germanium diffusion along the coincidence-site-lattice interface between copper (111) and titanium-terminated TiN(111), 4:3 coincidence cell, rotation angle 30°, TiN strained by -2.4% and -2.4% by PBEsol (remark: the same calculation in r2SCAN missed its lab check; an idealized interface) -> vacancy-mediated migration barrier of substitutional Ge on Cu sites along [-101], as an Ge–vacancy pair 0.78 eV, vacancy-mediated migration barrier of substitutional Ge on Cu sites along [1-21], as an Ge–vacancy pair 0.78 eV